First-principles data

r²SCAN predicts that He trapped at a vacancy of Al in NbAl3 (space group No. 139) (lowest in energy of the symmetry-distinct Al sites) (remark: not checked against measurements) has a log10 of the vacancy concentration per host atom required to trap 50% of the He at 100 °C of -33.7, a log10 of the vacancy concentration per host atom required to trap 50% of the He at 400 °C of -19.1 and a log10 of the vacancy concentration per host atom required to trap 50% of the He at 800 °C of -12.3.
r²SCAN+rVV10 on rescaled r²SCAN geometries gives He trapped at a vacancy of N in MoN (space group Pnma) (remark: not checked against measurements) a log10 of the vacancy concentration per host atom required to trap 50% of the He at 100 °C of -11.1, a log10 of the vacancy concentration per host atom required to trap 50% of the He at 400 °C of -6.6 and a log10 of the vacancy concentration per host atom required to trap 50% of the He at 800 °C of -4.6.